Calculated properties

gas-phase dissociation AlMe2(NHtBu) → AlMe(NHtBu) + CH3
functional: PBE0-D3(BJ)//ωB97X-D3(BJ)
remark: not checked against measurements
bond strength (BDE, 0 K): 3.38 eV

gas-phase dissociation CoCl2(py) → CoCl(py) + Cl, py: pyridine
functional: B2GP-PLYP-D3(BJ)//ωB97X-D3(BJ)
remark: not checked against measurements; spin-contaminated
bond strength (BDE, 0 K): 3.54 eV

gas-phase dissociation InCpMe → InCp + CH3
functional: r²SCAN-D4//ωB97X-D3(BJ)
remark: not checked against measurements
bond strength (BDE, 0 K): 0.18 eV

the gas-phase dissociation AlFCl2 → AlCl2 + F
functional: PBE0-D3(BJ)//ωB97X-D3(BJ)
remark: not checked against measurements
bond strength (BDE, 0 K): 6.32 eV

gas-phase dissociation SnMe2I → SnMeI + CH3
functional: B2GP-PLYP-D3(BJ)//ωB97X-D3(BJ)
remark: not checked against measurements
bond strength (BDE, 0 K): 1.30 eV

gas-phase bond fission of CCl<sub>2</sub>BrI yielding CCl<sub>2</sub>Br + I
functional: r²SCAN-D4//ωB97X-D3(BJ)
remark: not checked against measurements
bond strength (BDE, 0 K): 1.42 eV

gas-phase dissociation SnMe(SiH3) → SnMe + SiH3
functional: CCSD(T)//ωB97X-D3(BJ)
remark: not checked against measurements
bond strength (BDE, 0 K): 2.18 eV

the gas-phase dissociation GaMe3(NMe3) → GaMe3 + NMe3
functional: PBE0-D3(BJ)//ωB97X-D3(BJ)
remark: not checked against measurements
bond strength (BDE, 0 K): 0.82 eV